DFT results

tetragonal ordered MgHf0.5Zr0.5O3 (P4/mmm) by r²SCAN -> formation enthalpy -2.75 eV per atom
InAuO (Cmme) by GGA-PBEsol (remark: doubtful: it includes the strain energy of another functional's geometry) -> formation enthalpy -0.24 eV per atom
Ba2GaTaO6 (Fm-3m) by LDA (remark: doubtful: it includes the strain energy of another functional's geometry) -> formation enthalpy -3.23 eV per atom
trigonal Sn2MoS2Se4 (P-3m1) by rSCAN (remark: doubtful: it includes the strain energy of another functional's geometry) -> formation enthalpy -0.39 eV per atom
RuNiSi (F-43m) by GGA-PBEsol -> formation enthalpy 0.03 eV per atom
orthorhombic NbHfGeO6 (Imm2) by MACE-MPA-0 (machine-learned potential) -> formation enthalpy -2.49 eV per atom
tetragonal ordered GaSb0.5As0.5 (P-4m2) by PET-OMat-S (machine-learned potential) -> formation enthalpy -0.21 eV per atom
Ta3NbC2N2 (P3m1) by PET-OMat-S (machine-learned potential) -> formation enthalpy -0.40 eV per atom